Simulation summary

Mg2Pt4AlGa3 in Pmm2 / r²SCAN / density 10.61 g/cm³ / mean distance to the nearest neighbour 2.590 Å
ScZr2Au3Al3 in Amm2 / PBEsol / calculated band gap 0.0 eV
VPt2Al4 in R-3m / vdW-DF2 (remark: not the ground state) / density of states within about 0.4 eV of the Fermi level 0.474 states/eV per atom / largest spin moment on one atom 2.031 μB
FeNi5Al in P4/mmm / rev-vdW-DF2 (remark: not the ground state; doubtful: it includes the strain energy of another functional's geometry) / energy of formation 0.0 eV per atom
strontia in P6_3/mmc / WC / hole mass (harmonic mean over directions) 0.770 m_e / median energy of the optical transitions 8.074 eV
MnNi7 in Fm-3m, under 4 GPa / HSE06 / calculated band gap 0.0 eV
NiTeBr in C2/m / rMS-RPBEl (remark: doubtful: it includes the strain energy of another functional's geometry) / energy of formation -0.2 eV per atom
In4AlP4Sb in Imm2, +3% biaxial strain in the (001) plane, other dimensions held / r²SCAN / mean distance to the nearest neighbour 2.595 Å / shortest distance from Al to its first shell of neighbours 2.482 Å / longest distance from Al to its first shell of neighbours 2.483 Å